{"compound": "HfCoNiSi2", "space_group": "I-4m2, tetragonal", "method": "RPBE", "remark": "doubtful: it includes the strain energy of another functional's geometry", "formation energy [eV per atom]": -0.66}
{"compound": "Mg3MnZn2O6", "space_group": "P3m1, trigonal", "system": "neutral magnesium vacancy (site 1 of 3), 36-atom supercell", "method": "DFT (PBEsol)", "remark": "not the ground state", "mean outward shift of the defect site's first shell of neighbours [Å]": 0.154, "largest shift of a host atom [Å]": 0.768}